Calculations on hole transport in monoclinic PdS2O8 (C2/m) with HSE06 with spin–orbit coupling (remark: The holes are so heavy that they may hop rather than move in bands, which the calculation assumes) yield a thermopower S with 1e+18 carriers/cm³ at room temperature of 748 μV/K, a thermopower S with 1e+19 carriers/cm³ at room temperature of 550 μV/K, a thermopower S with 1e+20 carriers/cm³ at room temperature of 354 μV/K and a thermopower S with 1e+21 carriers/cm³ at room temperature of 174 μV/K. Calculations on rhombohedral SnIr3La2 (R-3m) with r2SCAN yield a principal component of the electric field gradient at the iridium site of 15.2 ×10²¹ V/m² and an asymmetry parameter η of the Ir EFG tensor of 0.99. With r2SCAN, we obtain for orthorhombic ZrCo (zirconium cobalt) (Pnma) (remark: The state that began with all its spins parallel has lost its moments, and lies 24 meV per spin above this order in r2SCAN, which is far less than parallel spins do in the model. So its spins don't follow the model, and none of these values can be relied on) a ΘCW of -221 K, a magnon bandwidth of 237 meV and a highest magnon speed of 61 km/s. Calculations on orthorhombic CoFe (Imma) with r2SCAN with spin–orbit coupling yield a m_orb(Fe) for M ∥ a of 0.054 μB and a Fe orbital magnetic moment (spin quantization axis along b) of 0.055 μB. Calculations on hexagonal Rh7B3 (P6_3mc) with r2SCAN yield a ħω of the lowest plasmon of 23.56 eV and a width of the hyperbolic region of 0.00 eV. Calculations on holes in BaMg3Sn2 (C2/m) with r2SCAN with spin–orbit coupling (remark: The undoped crystal's own electrons and holes change the coefficient by 10 μV/K or more up to 10²¹ per cm³ at 300 K, up to 10²¹ at 600 K and up to 10²¹ at 900 K, and the second set's often at heavier doping and lower temperature too. Those values hang on the overlap, and on giving electrons and holes the same relaxation time. r2SCAN can close a real gap. HSE06 gives these bands no gap) yield a thermopower S with 1e+18 carriers/cm³ at 600 K of 19 μV/K and a thermopower S with 1e+19 carriers/cm³ at 600 K of 19 μV/K. Calculations on CrNiPd2 (P4/mmm) with r2SCAN with spin–orbit coupling yield a Cr orbital magnetic moment (spin quantization axis along c) of 0.011 μB and a m_orb(Cr) for M ∥ a of 0.009 μB. With r2SCAN, we obtain for the 197Au Mössbauer spectrum of rhombohedral Au6PtBa12 (R-3) a Mössbauer quadrupole splitting of gold of -1.60 mm/s, a principal component of the electric field gradient at the gold site of -14.0 ×10²¹ V/m² and an asymmetry parameter η of the Au EFG tensor of 0.71. With r2SCAN, we obtain for rhombohedral AlAuCu2Sc4 (R-3m) a principal component of the electric field gradient at the gold site of 2.01 ×10²¹ V/m² and an asymmetry parameter η of the Au EFG tensor of 0.00. Calculations on monoclinic Pt2Co5 (C2/m) with r2SCAN with spin–orbit coupling yield an orbital moment μL of Pt with magnetisation parallel to [3 0 −1] of 0.082 μB and a Pt orbital magnetic moment (spin quantization axis along b) of 0.093 μB. With r2SCAN, we obtain for rhombohedral PtV3C (R-3m) an average QTAIM atomic volume of V of 9.4 Å3, an average QTAIM atomic volume of Pt of 23.6 Å3 and an average QTAIM atomic volume of C of 10.5 Å3. With r2SCAN, we obtain for tetragonal GaPt2ScSr (I-4m2) a principal component of the electric field gradient at the platinum site of 31.5 ×10²¹ V/m² and an asymmetry parameter η of the Pt EFG tensor of 0.91.